Simulation summary

A W antisite on the Te site (W_Te) in BaWTeO5F2 (P21/c) (under the most favorable growth conditions for the defect) was studied in r2SCAN with HSE06 band edges, where its formation energy with Fermi level at valence band top (charge +2) equals -3.31 eV, its formation energy with Fermi level at valence band top (charge +1) equals -0.09 eV, its formation energy with Fermi level at valence band top (charge 0) equals 3.25 eV and its formation energy with Fermi level at valence band top (charge -1) equals 7.04 eV.
Sb replacing W (Sb_W) in WO3 (tungsten trioxide) (P21/c) (under the most favorable growth conditions for the defect) was studied in r2SCAN with HSE06 band edges, where its formation energy with Fermi level at valence band top (charge +2) equals 0.46 eV, its formation energy with Fermi level at valence band top (charge 0) equals 2.12 eV and its formation energy with Fermi level at valence band top (charge -1) equals 3.10 eV.
Within r2SCAN+rVV10 with HSE06 band edges, interstitial Sn (Sn_i) in ilmenite-type TiSnO3 (R-3) (under the most favorable growth conditions for the defect) (remark: further charges may be stable) is found to have a formation energy with Fermi level at valence band top (charge +2) of -0.25 eV.
Within r2SCAN with HSE06 band edges, Hf replacing Zr (Hf_Zr) in ZrP2O7 (zirconium pyrophosphate) (Pnnm) (under the most favorable growth conditions for the defect) (remark: The perfect crystal gains by a distortion that a defect or a carrier set off in another calculation, so it is probably unstable at 0 K, and these numbers are for the undistorted form) is found to have a formation energy with Fermi level at valence band top (charge 0) of 0.20 eV.
Interstitial O (O_i) in ferroelectric lithium tantalate (under the most favorable growth conditions for the defect) was studied in r2SCAN with HSE06 band edges, where its formation energy with Fermi level at valence band top (charge +4) equals -1.24 eV, its formation energy with Fermi level at valence band top (charge +3) equals -0.90 eV and its formation energy with Fermi level at valence band top (charge +2) equals -0.04 eV.
Within r2SCAN+rVV10 with HSE06 band edges, V on Te's site in ScVTe2O8 (P21/c) (site 4e at 0.35 0.74 0.28, in the growth that favours it most) is found to have a formation energy with Fermi level at valence band top (charge +1) of -0.53 eV, a formation energy with Fermi level at valence band top (charge 0) of 1.53 eV and a formation energy with Fermi level at valence band top (charge -1) of 4.62 eV.
S on N's site in La5O2NS4 (C2/m) (in the growth that favours it most) was studied in r2SCAN with HSE06 band edges (remark: further charges may be stable), where its formation energy with Fermi level at valence band top (charge +1) equals -1.25 eV and its formation energy with Fermi level at valence band top (charge 0) equals 0.98 eV.
Within r2SCAN+rVV10 with HSE06 band edges, Mn replacing Ga (Mn_Ga) in chalcopyrite silver gallium telluride (under the most favorable growth conditions for the defect) (remark: further charges may be stable) is found to have a formation energy with Fermi level at valence band top (charge 0) of 0.72 eV and a formation energy with Fermi level at valence band top (charge -1) of 0.75 eV.